Computed values

Compound & Space group & System & Theory & Lattice constant a$_{avg}$ expressed for the parent unit cell [Å] \\
\hline
W & Im$\bar{3}$m & periodically ordered alloy containing 1 Pb_W per 16 W lattice sites, W$_{15}$Pb cell in Pm-3m, no net charge & r2SCAN meta-GGA & 3.191 \\